We ran a learned potential, on a structure that the potential relaxed and DFT didn't on CdHf2O5 (P-1) and found that its V_MLIP (MLIP-relaxed geometry, not DFT-relaxed) is 13.03 Å³/atom, its MLIP formation energy (MLIP-relaxed structure, no DFT relaxation) is -3.188 eV atom⁻¹ and its energy relative to competing phases from a machine-learning potential, on a geometry optimized with the potential but not with DFT is 69 meV/atom.